First-principles data

compound  space group  system  measured  method  remark  result
AgAsS  Pnma  interstitial N  -  the study of a defect (r2SCAN, against HSE06's band edges)  -  defect's formation energy in mid-gap, under the growth that favours it 3.15 eV; interstitial's formation energy in mid-gap, from its element 2.12 eV
Zr2PbC  P63/mmc  -  -  r2SCAN+rVV10  -  energy of formation -0.82 eV/atom
ThNb2N4  Cmcm  (110) surface  -  r²SCAN  -  surface energy 1.51 J/m2
Na2SiTeO6  R3  -  -  HSE  -  calculated least direct gap 5.40 eV; calculated band gap with spin-orbit coupling 5.26 eV
KCdAs  P4/nmm  -  -  r2SCAN+rVV10  -  net moment 0.00 μB/atom
ordered Hg0.25Zn0.75Te  Pmn21  -  -  r²SCAN  -  net moment 0.00 μB/atom
Sn2(BF4)F3  Pnma  -  -  r2SCAN+rVV10  -  net moment 0.00 μB/atom
CoTi4S8  C2/m  -  -  r²SCAN  -  density 3.66 g/cm³; energy above competing phases -5 meV/atom; cohesive energy 5.04 eV/atom; states at Fermi level 0.30 per eV per atom
AgIn3Sb2Te2  P-4m2  interstitial Cl atom  -  r2SCAN+rVV10, against HSE06's band edges  -  defect's donor level, below the conduction-band bottom 0.33 eV; defect's acceptor level, above the valence-band top 0.12 eV; defect's deepest level, from the nearer band edge 0.12 eV
CuAg9  P4/mmm  (001) surface  -  r²SCAN  -  adsorption energy of H2O by r2SCAN -0.26 eV; adsorption energy of NH3 by r2SCAN -0.39 eV; adsorption energy of H2O less that of NH3 by r2SCAN 0.128 eV
La2Rh6P (111) surface  Fm-3m  -  -  r²SCAN  -  work function 3.80 eV
YPd3Al2  P63/mmc  -  -  r2SCAN+rVV10  -  surface energy of the lowest termination of the easiest face 1.40 J/m²; work function of the lowest termination of the easiest face 2.80 eV
CsDyBeTe3  Cmcm  -  -  HSE  4f levels left out  calculated least direct gap 2.09 eV; calculated band gap with spin-orbit coupling 1.79 eV
ScNi2In  Fm-3m  -  -  r2SCAN+rVV10  -  density 7.73 g/cm³; energy above competing phases 5 meV/atom; cohesive energy 4.64 eV/atom; states at Fermi level 0.58 per eV per atom
Rb2InGe4As7  Pmn21  -  -  r2SCAN+rVV10  -  shear modulus 16 GPa; Young's modulus 41 GPa
HgCdAsI  Pmma  -  -  NEVPT2  -  energy of Co²⁺'s ⁴T1(F) band 0.569 eV; energy of Co²⁺'s ⁴T1(P) band 2.21 eV
CdIBr  R3m  -  -  HSE  -  calculated least direct gap 3.18 eV; calculated band gap with spin-orbit coupling 2.80 eV
Y3Ga3Al  Cmcm  -  -  r²SCAN  -  density 5.33 g/cm³; cohesive energy 4.20 eV/atom; states at Fermi level 0.467 per eV per atom
Bi8CuAl7(BO3)16  P1  -  -  r²SCAN  the magnetic order is undecided  net moment 0.03 μB/atom
Ti2PbC  P63/mmc  ISPIN = 1  -  r²SCAN  -  volume 15.6 Å³/atom
Ba16Co15CrO48  P-1  -  -  r2SCAN+U  -  density 6.06 g/cm³; energy above competing phases 13 meV/atom
CrNi6In  P4/mmm  -  -  r²SCAN  -  bulk modulus 183 GPa
Hg2ZnSe3  Cc  interstitial O atom  -  r2SCAN+rVV10  -  binding energy of one added O atom 0.14 eV; volume that one added O atom takes up 11.0 Å³; change of the cell's net moment with one O atom added 0.00 μB
L21 Co2ZrSi  -  -  -  r²SCAN  -  density 7.44 g/cm³; energy above competing phases 93 meV/atom; cohesive energy 5.49 eV/atom; states at Fermi level 0.18 per eV per atom
Ir2ZnSi  P4/mmm  -  -  r²SCAN  -  bulk modulus 238 GPa
Ba3Al3N5  P-1  -  -  r²SCAN  -  density 5.24 g/cm³; energy above competing phases 42 meV/atom; cohesive energy 4.89 eV/atom
AgHg2InTe4  I-4  -  -  r2SCAN+rVV10  -  calculated band gap 0.00 eV
Hg4ZnSe5  R3m  -  -  r2SCAN+rVV10  -  density 7.58 g/cm³; energy above competing phases 39 meV/atom; cohesive energy 2.13 eV/atom
MgVO3  Cmcm  -  -  r²SCAN  -  bulk modulus 120 GPa
Bi8Ge7RuTe20  Cm  -  -  r2SCAN+rVV10  -  energy of formation -0.13 eV/atom
LiZn7Ni8O16  R-3m  -  -  r2SCAN+U  the magnetic order is undecided  net moment 0.47 μB/atom
cubic MgO2  -  -  density = 3.3 g/cm³, cohesive energy = 303.6 kcal/mol (single crystal, atomization enthalpy at 298.15 K)  r²SCAN  -  density 3.31 g/cm³; cohesive energy 4.33 eV/atom